L12 NbRu3 [No. 221], Ni_{Ru}, on 1 of 24 sublattice sites by r2SCAN => density of states within about 0.4 eV of the Fermi level 1.018 states/eV per atom
Ir2Si (iridium silicide) [No. 62], Fe_{Si}, on 1 of 8 sublattice sites by r2SCAN => density of states within about 0.4 eV of the Fermi level 0.468 states/eV per atom, spin polarisation near the Fermi level 5.64 %, net spin moment of the cell 4.351 μB, largest spin moment on one atom 3.318 μB
NbRu2Al [Fm-3m], Li substituting for Nb, 12.5% Li by HSE06 => density of states within about 0.4 eV of the Fermi level 0.303 states/eV per atom
VPt2Se6 [P-31m], In substituting for Pt, 25% In by LDA => density of states within about 0.4 eV of the Fermi level 0.559 states/eV per atom, spin polarisation near the Fermi level 45.56 %, net spin moment of the cell 2.189 μB, largest spin moment on one atom 1.513 μB
ZrTaNb9 intermetallic [No. 8] by SCAN => density of states within about 0.4 eV of the Fermi level 1.392 states/eV per atom
Hf2Zr2NbN5 (hafnium zirconium niobium nitride) [No. 107], C_{N} (next to 4 Hf and 2 Zr), on 1 of 25 sublattice sites by r2SCAN => density of states within about 0.4 eV of the Fermi level 0.297 states/eV per atom
antiperovskite Cr3PtN, Sn_{Pt}, with 25% tin by vdW-DF3-opt1 (remark: not the ground state; doubtful) => density of states within about 0.4 eV of the Fermi level 1.035 states/eV per atom
Sr2Ti2As2OF2 [No. 139] by r2SCAN => density of states within about 0.4 eV of the Fermi level 0.334 states/eV per atom
LaCu2GaGe [I4mm] by LDA => density of states within about 0.4 eV of the Fermi level 0.376 states/eV per atom
Rh2NiGa3 intermetallic [No. 123], Al_{Ga} (14-fold site), on 1 of 12 sublattice sites by OFR2 => density of states within about 0.4 eV of the Fermi level 0.453 states/eV per atom
Ag9In4 [P-43m], neutral Ag interstitial, 52-atom cell by r2SCAN+D4 (remark: doubtful) => density of states within about 0.4 eV of the Fermi level 0.242 states/eV per atom
VW5N6 (vanadium tungsten nitride) [No. 187], neutral Va_{W} (site 2 of 3), simulation box of 48 atoms by HSE06 => density of states within about 0.4 eV of the Fermi level 0.310 states/eV per atom
LaNi8P2 (lanthanum nickel phosphide) [No. 12], neutral V_{Ni} (next to 9 Ni and 2 P), simulation box of 33 atoms by optB88-vdW => density of states within about 0.4 eV of the Fermi level 0.806 states/eV per atom
LuCuIn intermetallic [No. 157] by optB88-vdW => density of states within about 0.4 eV of the Fermi level 0.422 states/eV per atom
In8N5As3 [No. 156] by HSE06 => density of states within about 0.4 eV of the Fermi level 0.064 states/eV per atom
W5AlN6 [P3m1] by PBEsol => density of states within about 0.4 eV of the Fermi level 0.555 states/eV per atom
TaRuCoZn intermetallic [No. 216], neutral Ta_{Co}, simulation box of 32 atoms by BLYP => density of states within about 0.4 eV of the Fermi level 0.458 states/eV per atom
In3GaSb4 (indium gallium antimonide) [No. 5], Te_{Sb} (site 1 of 2), on 1 of 12 sublattice sites by WC => density of states within about 0.4 eV of the Fermi level 0.434 states/eV per atom
Ca2Ru3CoB4 [P-4m2], N substituting for B (next to 4 Ru), 1 in 16 by BEEF-vdW => density of states within about 0.4 eV of the Fermi level 0.458 states/eV per atom
Pd3Ni7 [P-6m2], Ag substituting for Ni (site 2 of 4), 14.3% Ag by LDA => density of states within about 0.4 eV of the Fermi level 1.540 states/eV per atom, spin polarisation near the Fermi level -55.47 %, net spin moment of the cell 4.441 μB, largest spin moment on one atom 0.787 μB
full-Heusler TiMn2Al by r2SCAN (remark: doubtful) => density of states within about 0.4 eV of the Fermi level 0.612 states/eV per atom, spin polarisation near the Fermi level -12.84 %, largest spin moment on one atom 2.454 μB
Nb2W5Mo5 intermetallic [No. 12], Re_{W} (next to 3 Mo, 2 Nb and 3 W), with 20% rhenium by PBEsol => density of states within about 0.4 eV of the Fermi level 0.519 states/eV per atom
Y8GeAs3Te3 [R-3m] by MS1 => density of states within about 0.4 eV of the Fermi level 0.392 states/eV per atom
L21 NbCo2Al, Mg_{Co}, with 6.25% magnesium by MS-B86bl => density of states within about 0.4 eV of the Fermi level 0.243 states/eV per atom, spin polarisation near the Fermi level 74.99 %, net spin moment of the cell 15 μB, largest spin moment on one atom 1.233 μB